Formula  Symmetry  Case  Functional  Atomic volume [Å³ per atom]
ordered YSc0.5Al0.5N2  R-3m, rhombohedral  biaxial ε_∥ = +0.5%, (10-10) plane  PET-OMat-S (machine-learned potential)  12.4
ordered In0.5Ga0.5Sb  P3m1, trigonal  biaxial ε_∥ = +1%, (0001) plane  rSCAN  32.7